Q: What does r²SCAN with HSE06 band edges give for Si(100) with a CaSn3 overlayer (remark: this method failed its lab check)?
A: The electron barrier height is 0.24 eV and the hole barrier height is 0.88 eV.